DFT results

a-Al2O3 (7.2 OH/nm²), surface Al atom (bonded to 4 O, and to C of the adsorbate; 1.5 Å below the adsorbate-free surface's top heavy atom) beside reacted AlMe3 (split into C2H6Al (on O) and CH3 (on Al)), surface concentration Γ = 0.90 nm⁻² / r2SCAN on r2SCAN+rVV10 geometries (remark: one small patch, and a learned potential made the glass; the surface is metastable, as it has a lower form; other products may be lower) / initial-state Bader charge of Al (no core hole) 2.46 e / atoms-in-molecules (AIM) charge on Al with the core vacancy present and its charge counted 2.74 e